Calculated properties

IGZO (P2/m, No. 10), lithium–lithium complex (Li_{Zn}–Li_{Zn}), Ga and Zn ordered in rows, charge -1, spin 1/2, about Cs symmetry, nucleus: O with 1 Li at 1.95 Å and 3 In at 2.12 to 2.14 Å, 2.87 Å from the atom with the most spin, mean of 2 alike by HSE06 hybrid DFT → ¹⁷O hyperfine coupling (A_xx + A_yy + A_zz)/3 -4.52 MHz, axial component of the ¹⁷O hyperfine tensor, (A∥ − A_iso)/2 -4.02 MHz, nuclear quadrupole coupling constant of ¹⁷O 2.83 MHz, asymmetry parameter η 0.12, local spin population from Voronoi analysis 0.021 electrons, integrated s spin density inside the atomic PAW sphere 0.001 electrons
P substituting for Al at the Σ7 (321)[-111] symmetric tilt grain boundary in CsCl-type RuAl, 3.0 solute atoms per nm² by r2SCAN meta-GGA → min. P-Ru interatomic distance, d_min 2.29 Å, min. P-Al interatomic distance, d_min 2.74 Å, q_Bader(P solute) -0.26 e, normal expansion relative to the clean grain boundary -0.07 Å
SiO2 on Si3N4, N atom (bonded to 3 Si at 1.72 to 1.91 Å; 1.9 Å from the defect's centre; 5.0 Å into the amorphous Si3N4 from the other interface) at a Si dangling bond (backed by three N) (charge -1; 6.9 Å into the amorphous Si3N4 from the interface) in a stack by r²SCAN ΔSCF on HSE06 geometries (remark: atoms' shifts narrowly missed their lab check; one small model of the interface) → E_B − ⟨E_B⟩ for N 1s (average taken inside the amorphous Si3N4 without the defect) -1.18 eV
amorphous In-Ga oxide (In:Ga = 2:1), O atom (bonded to 1 In and 2 Ga at 1.85 to 2.14 Å), defect-free, quenched sample 3 by HSE06 on r²SCAN geometries (remark: such values missed their lab check; a learned potential made the glass) → ¹⁷O C_Q -2.97 MHz
bare Rh(111), N atom (bonded to 2 C and Hf) of intact adsorbed HfCp(NMe2)3, coverage 1.01 per nm² by r²SCAN ΔSCF on r²SCAN+rVV10 geometries (remark: not checked against measurements; partly dissociated, with a bond stretched by over 18%; the hole is probably overscreened in this small cell; a charge-transfer final state, so the main line may lie higher) → core-level N 1s binding-energy shift (relative to N bonded to 2 C and Hf in gaseous HfCp(NMe2)3, a mean over 3 such atoms, after adding the adsorbate-free surface's work function) 0.35 eV, final-state (screening) part of the N 1s shift (relative to N bonded to 2 C and Hf in gaseous HfCp(NMe2)3, a mean over 3 such atoms, after adding the adsorbate-free surface's work function) -1.58 eV
rutile SnO2 (P42/mnm), Bi on Sn's site, in its lowest form at each charge by r2SCAN meta-GGA (remark: not checked against measurements) → relaxation volume in charge state 0 9.3 Å³
Si dangling bond with two Si and one O back bonds near the Si(001)/HfO2 interface, 0.6 Å into the Si from interface 2, the lower (001) face of Si against HfO2, total charge 0, reaction: Si• + H2O → Si-OH + H by r²SCAN + transition-state theory with a kT/h prefactor (remark: one path at one site in one model; the released atom ends up bonded, not free; more than one step, with one saddle converged; not checked against measurements) → common logarithm of the zero-point-corrected back-reaction rate in s⁻¹ at 125 °C -3.0, common logarithm of the zero-point-corrected back-reaction rate in s⁻¹ at 400 °C 3.7
scission of Si3H8* into SiH3SiH2* and SiH3* on Si-terminated MoSi2 (112) in its tetragonal form, precovered with 4.0 N(CH3)2 per nm², in-plane cell area 1.24 nm² by r²SCAN+rVV10//rev-vdW-DF2 (remark: the same calculation in rev-vdW-DF2 missed its lab check on clean surfaces' barriers; only an estimate, as no saddle converged) → E_a from the adsorbed reactant 1.68 eV, E_TS − E(gas-phase reactant) 1.21 eV, transition-state destabilization relative to the clean surface, both energies referenced to the gas (positive = less stable) 1.24 eV
AuCu (P4/mmm, No. 123), decohesion between adjacent (001) planes, CuAu-type (L1_0), complementary Cu and Au terminations, layers 1.79 Å apart before cleavage by r2SCAN meta-GGA → decohesion stress at 0.15 Å opening without atomic relaxation 9.56 GPa, decohesion stress at 0.3 Å opening without atomic relaxation 15.4 GPa, decohesion stress at 0.45 Å opening without atomic relaxation 18.4 GPa, decohesion stress at 0.6 Å opening without atomic relaxation 19.0 GPa, decohesion stress at 0.8 Å opening without atomic relaxation 17.8 GPa, decohesion stress at 1.05 Å opening without atomic relaxation 14.7 GPa
amorphous SiO2 with 4.1 OH groups/nm², surface O atom (bonded to Si, and to Sn of the adsorbate; 0.3 Å below the adsorbate-free surface's top heavy atom; one of 2 alike) beside the adsorbed product of the step O-H* + O-SnBr3* → (O)2SnBr2* + HBr (earlier: SnBr4 binds at O-H and loses Br as HBr), θ = 0.69 nm⁻² by PBEsol ΔSCF on r²SCAN+rVV10 geometries (remark: its lab check passed, but had no case like this; one small patch, and a learned potential made the glass; the surface is metastable, as it has a lower form; the product may have lower forms) → O 1s core-level binding energy (CLBE, from the surface's pre-adsorption vacuum level, aligned to one measured peak) 537.68 eV, O 1s core-level shift with respect to the substrate line -0.49 eV
titanium mononitride (Fm-3m, No. 225), ordered substitutional alloy with Ta occupying 1/8 of the Ti sites, neutral Ti7TaN8 cell of symmetry Fm-3m, in tension along [100], other stresses relaxed by GGA-PBEsol (remark: not checked against measurements; earlier instabilities weren't tested; the pure host has one before its peak; too small to tell from the k-mesh's error) → relative change in ideal tensile strength (ITS) compared with the undoped material -0.8 %
amorphous Ga-Zn oxide (Ga:Zn = 5:1), O atom (bonded to 3 Ga; 3.06 Å from the defect) at an O vacancy with one H 2.4 Å away (charge -1; as H on metal; the missing O was bonded to 2 Ga and 1 Zn; the metals nearest to the vacant site are Ga at 1.5 Å, Zn at 1.7 Å, Ga at 2.1 Å, Ga at 2.6 Å and Ga at 2.9 Å) by HSE06 on r²SCAN geometries (remark: such values missed their lab check; a learned potential made the glass; metals trap two of the electrons) → ¹⁷O C_Q 5.78 MHz
indium gallium oxide (amorphous, 1 In per 5 Ga), metal atom (of those within 4 Å) whose 1s level changes most at an O vacancy (charge +2) by r²SCAN ΔSCF (remark: not checked against measurements; a learned potential made the glass; some sites include a lasting rearrangement of the glass) → Ga 2p ΔBE spread (1σ over the 32 selected sites that are Ga) 0.46 eV
MFM capacitor at 0 V (ferroelectric: tetragonal P4mm PbZr0.5Ti0.5O3 (001), both electrodes: Al (001)), 16 cation planes thick, ending in (Zr,Ti)O2 below and PbO above, ordered alloy, fcc Al strained to fit the film, abrupt single-domain model, polarized toward the top interface, planes counted from the interface that the polarization points away from by r²SCAN+rVV10 (remark: not checked against measurements; an electrode reconstructed) → average cation charge from Bader analysis in cation layer 1 2.34 e, average cation charge from Bader analysis in cation layer 2 1.38 e, average cation charge from Bader analysis in cation layer 3 2.44 e, average cation charge from Bader analysis in cation layer 4 1.39 e, average cation charge from Bader analysis in cation layer 5 2.45 e, average cation charge from Bader analysis in cation layer 6 1.39 e
ruthenium monosilicide (Pm-3m, No. 221), shear plane (112), shear direction [11-1], remaining stresses zero by r2SCAN meta-GGA → linear-elastic shear modulus 128 GPa
gaseous B(SiCl3)Cl2, name: dichloro(trichlorosilyl)borane by binary-encounter-Bethe (BEB) theory on G0W0 levels//ωB97X-D3(BJ) (remark: not checked against measurements) → total ionization cross section at an incident electron energy of 100 eV 20.0 Å², total ionization cross section at an incident electron energy of 200 eV 15.3 Å², total ionization cross section at an incident electron energy of 500 eV 8.72 Å², total ionization cross section at an incident electron energy of 1000 eV 5.21 Å²
amorphous phase of GeSe, reaction Ge-Se + H2 → Ge-H + H-Se of one molecule with one Ge-Se bond, one site chosen for a low TS energy: bond length 2.48 Å, Ge under attack bound to 2 Se and 2 Ge, departing Se bound to 2 Ge, ∠Ge–Se–Ge = 86° by transition-state theory on r²SCAN+rVV10 (remark: not checked against measurements; a learned potential made the glass; may be several orders of magnitude too high; no tunnelling or back reaction) → log10 of the rate constant in s⁻¹ from the pre-reaction complex at 25 °C -3.0, log₁₀ of the pseudo-first-order rate constant per bond in s⁻¹, in equilibrium with gas at 1 bar and 25 °C -9.5
shorted metal-ferroelectric-metal structure of Pca2_1 HfO2(001) with W(110) as top and bottom electrodes, 8 cation planes thick, bcc W strained to fit the film, abrupt single-domain model, polarization counted from cubic fluorite, with 1/2 O removed and 1/2 N added for each outermost cation at its top interface, polarized away from the top interface by r²SCAN+rVV10 (remark: not checked against measurements) → P_⊥ (E = 0, mid-film structure, vs. cubic fluorite) 59.4 μC/cm², mid-film electric displacement 60.9 μC/cm², out-of-plane strain at the film centre with respect to bulk constrained to the same in-plane lattice -0.3 %, mean bulk cation–anion polar displacement along the out-of-plane direction 0.29 Å
Zn-doped cubic BN (F-43m) with 1.56% of the B sites substituted (1.3×10²¹ cm⁻³), periodic charge-neutral doping, pristine r2SCAN lattice constants, SOC not included by TASK on r²SCAN geometries (remark: not checked against measurements; its carriers are neither clearly free nor bound; the valence band edge is ill-defined) → calculated average energy above E_v of the dopant-induced gap band in the minority-spin channel 0.29 eV, calculated onset of the impurity band in the gap (minority spin, VBM set to zero) 0.17 eV, calculated energy above E_v of the top of the minority-spin impurity band in the band gap 0.43 eV, percentage occupancy of the spin-down (minority) impurity band in the gap 52 %, Zn site-projected character of the minority-spin impurity band (IB) within the bandgap 17 %, in-gap IB weight on the NN atoms of Zn (minority spin, ↓) 36 %
H-saturated 4H-SiC(0001), reaction SiH4(g) + H* → SiH3* + H2(g) (exchange with a surface group; the molecule's Si atom gives one of its own H atoms to the leaving group, and takes the surface's) at a surface Si atom, A = 0.98 nm² per surface cell by RPBE//r²SCAN+rVV10 (remark: not checked against measurements) → activation energy from the adsorbed state 2.26 eV, E_TS relative to separated reactants 2.32 eV, maximum uphill energy along the full pathway through desorption, from any state to any later one 2.32 eV
non-crystalline In–Ga–Zn oxide with [In]:[Ga]:[Zn] = 1:1:2, O atom (bonded to 2 In and 2 Ga; to 1 In and 2 Ga without the defect; 3.05 Å from the defect) at an O vacancy (charge +2; the missing O was bonded to 1 In and 2 Zn; nearest metals Zn at 2.0 Å, Zn at 2.4 Å, In at 2.7 Å, Ga at 3.1 Å and Ga at 3.5 Å) by LAK on r²SCAN geometries (remark: such values missed their lab check; a learned potential made the glass) → ¹⁷O C_Q -3.39 MHz
elementary step SiClF* → SiF* + Cl* on the Si-terminated ZrSi2(021) surface, axes c < a < b by r²SCAN+rVV10//rev-vdW-DF2 (remark: not checked against measurements) → energy of reaction with all species adsorbed separately -0.76 eV
(2×1)-reconstructed Si0.5Ge0.5(100) surface with each dimer atom terminated by one hydrogen atom, etch step (*Ge)2(*SiH)Ge• + CH2F2(g) → (*Ge)2(*SiH)GeF + CH2F(g) (the dangling bond taking F from CH2F2), simulation cell of 1.22 nm² by r²SCAN+rVV10 (remark: one random arrangement of the alloy) → outward dipole moment of the cell at the TS relative to the unreacted surface 0.32 e Å, Hirshfeld atomic charge q(Ge) of the reacting atom at the TS 0.10 e, Hirshfeld atomic charge q(C) of the reacting atom at the TS 0.11 e, Hirshfeld atomic charge q(F) of the reacting atom at the TS -0.19 e, outward surface dipole change per cell from before to after the step, with any gas-phase product removed -0.21 e Å
beta-gallium(III) oxide, vacancy–sulfur complex (v_{O}–S_{O}), first O site 3-coordinate by Ga, mean 1.91 Å, second O site 3-coordinate by Ga, mean 1.91 Å, spin-only moments 1 μB (charge +1) and 0 μB (charge 0), charge 0 in a higher-lying local minimum by HSE06 + one-dimensional multiphonon theory (remark: one charge is never the lowest (negative U); the host also self-traps holes; such values missed their lab check badly, and real capture can be far faster) → direct multiphonon hole capture cross-section at 300 K, charge state 0 2e-19 cm², direct multiphonon hole capture cross-section at 150 K, charge state 0 3.6e-20 cm², direct multiphonon hole capture cross-section at 450 K, charge state 0 9.7e-19 cm², C_p (300 K, direct multiphonon capture, defect charge q = 0 before capture) 1.2e-12 cm³/s, activation energy of the hole capture cross section near 300 K for charge state 0 0.09 eV
Si–O bond cleavage in Si(OH)2F-OSiH3 (a cluster model of SiO2) by HF2⁻ in aqueous solution, associative pathway, 4 additional explicit waters, etchant concentration 1 mol/L by LC-ωPBE-D3(BJ)/SMD//B3LYP-D4 (remark: this method missed its lab check) → Gibbs free energy of the reactant complex relative to the separated reactants at 25 °C 12.1 kJ/mol, Gibbs free energy change at 25 °C from the separated reactants to transition state 1 (Si-F bond-forming step) 31.2 kJ/mol, ΔG for forming the first intermediate, an adduct, from the separate reactants at 25 °C 8.4 kJ/mol, ΔG(IM2) relative to isolated reactants (adduct, T = 25 °C) 33.1 kJ/mol, Gibbs free energy change from the isolated reactants to transition state 3 (silicon–oxygen bond scission) at 25 °C 37.2 kJ/mol, relative Gibbs energy of the post-reaction complex (25 °C, separated reactants as zero) 2.5 kJ/mol
wurtzite AlN co-doped with Be (8.33% of cation sites) and Ge (8.33% of cation sites), fully relaxed, single Al40Be4Ge4N48 SQS by r²SCAN+rVV10 → ū (cell-averaged internal parameter) 0.3813
α-aluminum oxide, cadmium atom occupying an aluminum lattice site, charge +1, spin 1, about C3 symmetry, nucleus: Al with 6 O at 1.85 to 1.98 Å, 1.88 Å from the atom with the most spin, mean of 3 alike by HSE06 hybrid DFT → aluminum-27 nuclear quadrupole coupling eQV_zz/h 1.77 MHz, asymmetry parameter η 0.87, local spin population from Voronoi analysis -0.001 electrons, integrated s spin density inside the atomic PAW sphere -0.001 electrons, site-projected net spin of p character (PAW sphere) -0.001 electrons
zinc blende indium(III) phosphide, nitrogen–beryllium complex (N_{P}–Be_{In}), ground-state configuration in each charge state by DD-r²SCAN → relaxation volume in charge state +2 with the Fermi level at the valence band maximum 15.0 Å³, relaxation volume in charge state +2 with the Fermi level at the conduction band minimum 43.1 Å³, lowest (most negative or least positive) strain derivative of the formation energy among defect orientations, (001) biaxial tension, charge state +2, Fermi level at the valence band maximum -92 meV/%, max. slope of formation energy vs. (001) biaxial tensile strain across orientational variants of the defect, q = +2, E_F = VBM 3 meV/%, dE_f/dε for uniaxial stress ∥ [110] (ε > 0 in tension, q = +2, E_F = E_VBM, min. over orientations) -59 meV/%, formation energy change per unit tensile strain under [110] uniaxial stress, highest value over orientations, q = +2, E_F at the valence band maximum 23 meV/%
decomposition of surface-bound HCO to surface-bound CO and hydrogen adatom on Ir(100) by rev-vdW-DF2 (remark: not checked against measurements) → energy of reaction with all species adsorbed separately -0.87 eV
aluminum nitride (P6_3mc, No. 186), ordered substitutional alloy with C occupying 1/8 of the Al sites, wurtzite structure, neutral Al7CN8 supercell, space group Cm, uniaxial tension along [0001], all other stress components relaxed by GGA-PBEsol (remark: the cell distorts with no load, and only one orientation of that was followed) → true tensile stress at 1% strain 2.81 GPa, true tensile stress at 2.5% strain 7.24 GPa, true tensile stress at 5% strain 14.8 GPa, true tensile stress at 7.5% strain 22.0 GPa, true tensile stress at 8.8% strain 25.0 GPa, true tensile stress at 10% strain 27.5 GPa
NaCl-type ZnO with 8.33% Na and 8.33% Y substitution on the cation sublattice, fully relaxed, single Zn40Na4Y4O48 SQS by DFT-LDA (remark: the same calculation in r2SCAN+rVV10 missed its lab check) → energy relative to the wurtzite phase 91.2 meV per formula unit
monoclinic zirconium dioxide, titanium–carbon complex (Ti_{Zr}–C_{O}), charge +1, spin 1/2, on the O site with 3 Zr at a mean 2.09 Å, about C1 symmetry, nucleus: Zr with 6 O at 2.04 to 2.28 Å and 1 C at 2.39 Å, 2.39 Å from the atom with the most spin by PBEsol on HSE06 geometries (remark: not checked against measurements; this charge is never the stable one; the sign means little, as η is near 1) → C_Q(⁹¹Zr) -25.3 MHz